DFT results

- Ag-Al compound AgAl7 [Cmmm]: DFT (LDA) volume 15.9 A^3/atom
- In1 Si1 Te3 [P-31m]: r²SCAN+rVV10 volume 31.3 A^3/atom
- LaLuO3 [Pnma]: DFT (r2SCAN) distance from Lu to its farthest first-shell neighbor 2.227 Å
- Zr-V-Cr compound Zr2VCr [R-3m], cell parameters taken from Zr2VMo: DFT (PBEsol) nearest-neighbor distance averaged over all atoms 2.840 Å, ⟨d_NN⟩ (Cr site, 8-fold coordination) 2.862 Å